We ran LAK on r2SCAN geometries on an O atom (bonded to 2 In and 1 Ga; 2.85 Å from the defect) at an O vacancy (charge +2; the missing O was bonded to 2 In, 1 Ga and 1 Zn; nearest metals In at 2.3 Å, Zn at 2.3 Å, In at 2.9 Å, Ga at 2.9 Å and Ga at 3.4 Å) in amorphous In-Ga-Zn oxide (In:Ga:Zn = 2:3:1) (remark: such values missed their lab check; a learned potential made the glass) and found that its ¹⁷O quadrupole coupling constant (C_Q) is 4.64 MHz.
When an O atom (bonded to 1 In and 2 Ga; 2.16 Å from the defect) at interstitial H (charge -1; as H on metal; nearest metals Ga at 1.5 Å, Ga at 2.2 Å, Ga at 2.6 Å, Ga at 3.2 Å and Ga at 3.3 Å) in amorphous In-Ga-O with In:Ga = 1:5 is calculated with r2SCAN (remark: such values missed their lab check; a learned potential made the glass; usually not the lowest form at this charge), the ¹⁷O quadrupole coupling constant (C_Q) is 5.89 MHz and the asymmetry parameter of the nuclear quadrupole interaction is 0.68.
When an O atom (bonded to 3 In and 1 Zn; 2.61 Å from the defect) at interstitial H (charge -1; as H on metal; nearest metals Zn at 1.7 Å, In at 2.1 Å, In at 2.2 Å, In at 3.0 Å and In at 3.0 Å) in amorphous In-Zn-O with In:Zn = 2:1 is calculated with r2SCAN (remark: such values missed their lab check; a learned potential made the glass; usually not the lowest form at this charge), the ¹⁷O quadrupole coupling constant (C_Q) is -3.09 MHz and the asymmetry parameter of the nuclear quadrupole interaction is 0.25.
When an O atom (bonded to 1 In and 2 Ga at 1.83 to 2.09 Å) (the highest in coupling of 3 such) in amorphous In-Ga-O with In:Ga = 1:2 (pristine, quenched model 6) is calculated with HSE06 on r2SCAN geometries (remark: such values missed their lab check; a learned potential made the glass), the ¹⁷O quadrupole coupling constant (C_Q) is 6.08 MHz.